Simulation summary

formula, case, method, result
Si(100) 2×1 with both atoms of every dimer bearing one H, "etch step (*O)2(*SiH)SiF + HF(g) + H2O(g) → (*O)2SiF2 + *SiH2 + H2O(g) (HF breaking the Si-Si dimer bond, with H2O as the proton's relay; O inserted in two of its back bonds), 1.18 nm² cell", r2SCAN+rVV10, zero-point correction to the activation barrier (from the adsorbed state) -0.01 eV; zero-point correction to the transition-state energy (relative to the separated reactants) 0.16 eV; zero-point correction to the co-adsorption energy of both molecules before reaction 0.17 eV; zero-point correction to the reaction energy (from the separated reactants to the separated products) 0.04 eV
α-cristobalite SiO2(101) with 4.9 F per nm², "ligand transfer F* + Hacac → acac* + HF, which hands acac to a top Si atom (originally bonded to 3 O and 1 F), 1.63 nm² cell", r2SCAN+rVV10, zero-point correction to the activation barrier (from the adsorbed state) -0.07 eV; zero-point correction to the transition-state energy (relative to the separated reactants) -0.03 eV; zero-point correction to the adsorption energy before reaction 0.04 eV